Calculated properties

Crystal  Symmetry  System  Method  Remark  Result
fluorine incorporated in place of oxygen in a low-density amorphous InGaZnO4 network (mass density 5.53 g/cm³)  -  O site, original bond lengths Zn–O 1.82 Å, Ga–O 1.90 Å, In–O 2.21 and 2.49 Å  HISS  a learned potential made the glass; not checked against measurements; one site in one model; one of its charges may have a lower form; includes a lasting rearrangement of the glass  (1+/1-) defect level below the bottom of the conduction band -0.04 eV
RuTi  No. 221  Cr diffusing by the vacancy mechanism, substituting for Ti, as a complex with a vacant Ti site  optB86b-vdW on r²SCAN geometries  not checked against measurements; an upper bound; activation energies built on it missed their lab check  migration barrier in all three dimensions 2.62 eV; highest transition-state energy among the impurity hops, referenced to the ground-state impurity–vacancy complex 2.58 eV
gas-phase reaction Ru(dmbd)(CO)2 + Si(OH)(NH2)3 → RuH(OSi(NH2)3)(dmbd)(CO)2  -  second reactant: a molecular model of a silanol on nitride; surface modeled: silicon nitride; dmbd: 2,3-dimethylbutadiene  ωB97X-D3(BJ)  the new group bends back onto the metal, which a surface may not allow  r_H–O (broken bond, product geometry) 2.62 Å; Mayer bond order of the broken H-O bond in the product 0.00
hydroxylated bixbyite In2O3(111), with 3.4 bridging OH per nm²  -  reaction O-H* + O-In(OH)2* → (O)2In(OH)* + H2O (condensation; following O-H* + InMe3 → O-InMe2* + CH4 and then O-InMe2* + H2O → O-InMe(OH)* + CH4 and then O-InMe(OH)* + H2O → O-In(OH)2* + CH4; the grafted In is bonded to one O and one OH of the surface), 1.78 nm² cell  RPBE//r²SCAN+rVV10  not checked against measurements  ΔE_rxn (separated products, best site found) 0.90 eV
reaction AlH3(N(CH3)3)* → AlH2(N(CH3)3)* + H* on Al-terminated θ-CuAl2(001) precovered with 2.2 Me-amd per nm²  -  1.83 nm² cell, Me-amd: N,N'-dimethylacetamidinate  rev-vdW-DF2  this method missed its lab check on clean surfaces' barriers; the layer has a lower arrangement that the search missed; the layer rearranges into a higher form than its reference, and a lower one may exist  transition-state energy relative to the adsorbed reactant 0.86 eV; apparent activation energy relative to the gas-phase reactant -0.28 eV
fluorinated m-ZrO2 (001) surface, bridging F density 7.5 nm⁻², following replacement of 1.9 O nm⁻² at 2 F per O  -  surface unit cell of 1.07 nm²  HSE06//r²SCAN+rVV10  a rebuilt layer, which a real surface needn't reach  shift of the vacuum level from the unmodified surface, relative to the potential deep in the slab 0.67 eV
monoclinic HfO2  -  Sc–vacancy complex (Sc(Hf)–V(O)), charge state -1, at the O site coordinated by 4 Hf at 2.14–2.25 Å  r²SCAN  such values missed their lab check, which had only other elements; the frozen core may make Hf's shifts 10 to 20% too large  Hf 4f binding energy shift relative to defect-free bulk in the initial-state approximation (single atom 2.6 Å from the defect centre) -0.52 eV; Hf 4f binding energy shift relative to defect-free bulk in the initial-state approximation (single atom 2.7 Å from the defect centre) -0.56 eV; Hf 4f binding energy shift relative to defect-free bulk in the initial-state approximation (single atom 3.0 Å from the defect centre) -0.33 eV; Hf 4f binding energy shift relative to defect-free bulk in the initial-state approximation (single atom 3.4 Å from the defect centre) -0.30 eV
monoclinic Ga2O3  -  Li–N complex (Li(Ga)–N(O)), charge +2, at a 3-fold site of O and a 4-fold site of Ga, C1 symmetry, local vibrational mode: the 3rd highest of 3  HSE06 at r²SCAN's lattice  its lab check passed, but had no case like this; may lie within the host's longitudinal optical band  harmonic mode frequency ω (80-site supercell, Brillouin zone sampled at one point) 830 cm-1
Re diffusion in bulk bcc W  -  -  RPBE  the same calculation in r2SCAN missed its lab check  Q = E_f + E_m (E_f = 0 if no defect must form) 4.67 eV
Bi3 on θ-TaN(0001) terminated by a full NH layer in place of the next N  -  most stable horizontal arrangement  GGA-PBEsol  an idealized termination  r_min(Bi-Bi) within the cluster 2.90 Å; distance to the nearest surface H atom 2.90 Å; net atomic charge summed over the cluster, Bader method -0.07 e; cluster net spin magnetic moment from Hirshfeld analysis 0.8 μ_B; adhesion energy relative to the free cluster frozen in its supported geometry (positive = bound) 0.60 eV
reactant complex of the gas-phase abstraction Rh(Me-amd)(CO)2 + CH3 → Rh(CH3NC(CH3)NCH2)(CO)2 + CH4  -  doublet; Me-amd: N,N'-dimethylacetamidinate  ωB97X-D3(BJ)  -  entropy relative to the separated reactants at 298 K and 1 bar -155.4 J/(mol K); Rh–C distance for the extra bond between the two reactants 2.07 Å; Rh–C Mayer BO (additional inter-reactant bond) 0.93; q_Hirshfeld (first reactant fragment) 0.16 e; net spin population on the first reactant fragment 0.94
alpha-Al2O3  No. 167  Fe in an interstitial position (Fe(i)), overall spin moment 0 μB when the defect charge is +2, 1 μB when it is +1, metastable arrangement when it is +1  DD-r²SCAN  the spin is unsure; a lower electronic state was found  (2+/1+) defect level above the top of the valence band 5.99 eV; (2+/1+) defect level below the bottom of the conduction band 4.16 eV
hydrolytic cleavage of the Ge–O bond in a Ge(OH)3-OSiH3 cluster representing the oxide of SiGe in water  -  +2 explicit H2O, pure H2O, associative  PBE0-D3(BJ)/SMD//B3LYP-D4  this method missed its lab check  relative Gibbs energy of the pre-reactive complex (25 °C, separated reactants as zero) 12.5 kJ mol⁻¹; relative Gibbs energy of intermediate 1 (adduct, 25 °C, separated reactants = 0) 29.6 kJ mol⁻¹; G(INT2, adduct) − G(separated reactants) at 25 °C 56.2 kJ mol⁻¹; Gibbs free energy of TS3 (2 H transfers) relative to the separated reactants at 25 °C 57.1 kJ mol⁻¹; ΔG(separated reactants → adduct IM3) at 25 °C 45.5 kJ mol⁻¹; free energy of the product complex with respect to the isolated reactants at 25 °C 18.5 kJ mol⁻¹
pristine Pt(111)  -  ordered monolayer of the phosphonic acid C8H19O3P (R-PO(OH)2 → RPO3* + H2, R = octyl), Γ = 5 molecules nm⁻², 1/cell  r²SCAN+rVV10 on rev-vdW-DF2 geometries  this kind of calculation missed its lab check; such changes were mostly too negative  ΔWF upon coating -1.64 eV
SiH3CH3 on tetragonal WSi2(112), Si-terminated, precovered with CH3 (4.8 nm⁻²)  -  1.24 nm² surface supercell  rev-vdW-DF2  -  C–H bond length in the adsorbate 1.10 Å; C–Si bond length in the adsorbate 1.88 Å; longest Si-H bond length in the adsorbate 1.50 Å
Ge  No. 227  ordered alloy formed by replacing 1 out of every 16 Ge atoms with P, neutral Ge15P supercell, space group F-43m  r²SCAN  good to about 1 Å³  solute-induced change in volume ΔV per atom of phosphorus, referenced to the pure matrix -0.4 Å3